Within r²SCAN, As_Si at the coincidence interface of tetragonal MoSi₂(110) with α-quartz SiO₂(0001) terminated by O (one impurity atom per 1.59 nm², near-coincidence match of 9:7 surface cells, in-plane rotation 19°, misfit accommodated by straining SiO₂ 4.4% and 4%) (remark: not checked against measurements; an idealized interface, with no sites tried inside the SiO2; the partner has distorted) is found to have an energy change on moving the solute from a substitutional site in bulk MoSi₂ to the most stable segregation site of -1.01 eV.